Computed values

- monoclinic hafnia, complex formed by substitutional Y on the Hf site and substitutional W on the Hf site, charge 0, spin 1/2, about C1 symmetry, nucleus: W with 7 O at 1.92 to 2.22 Å, part of the defect and with the most spin: DD-PBE0 on HSE06 geometries net spin on the atom (in its Voronoi cell) 0.750 electrons
- 4H-silicon carbide, complex formed by substitutional Mg on the Si site and a C antisite on the Si site, 4H polytype, charge 0, spin 1, on the hexagonal site of Si and the quasi-cubic site of Si, about C1 symmetry, nucleus: Si with 4 C at 1.82 to 1.89 Å, 1.86 Å from the atom with the most spin: r²SCAN on HSE06 geometries (remark: the ground state is unsure) net spin on the atom (in its Voronoi cell) 0.006 electrons